First-principles data

Crystal & Case & Theory & Remark & Harm. freq. [cm-1] & Harmonic frequency ω of the deuterated analog (D for H) [cm-1] \\
\hline
α-cristobalite SiO$_{2}$(101) surface with 4.9 single silanol groups per nm² & band of the rock of CH3 bonded to N (mixed with the antisymmetric N-C stretch of CH3 bonded to N; the 4th highest in wavenumber of 4 such; one mode per cell) at the reacting site after the step O-SiMe3* + SiH(NMe2)3 → O-SiH(NMe2)2* + SiMe3(NMe2) (earlier: SiMe3(NMe2) binds at O-H and loses NMe2 as HNMe2), 1.6 nm² surface cell & r2SCAN+rVV10 & such values missed their lab check in r2SCAN+rVV10; the product may have lower forms & 1073 & 836 \\